At the DFT (LDA) level, La2CCl2 (space group P-3m1, #164) shows a mh* (harmonic average over directions) of 1.903 m₀.
At the DFT (r2SCAN) level, CsRhSe2 (space group P-3m1) shows a mh* (harmonic average over directions) of 1.236 m₀.
At the DFT (r2SCAN) level, Ba2ZrTiS6 (space group Fm-3m, #225) (remark: doubtful: the gap is so narrow that the bands may be inverted) shows a mh* (harmonic average over directions) of 0.585 m₀.
At the DFT-PBEsol level, AgBa2ReO6 (space group Fm-3m) (remark: doubtful) shows a mh* (harmonic average over directions) of 0.619 m₀.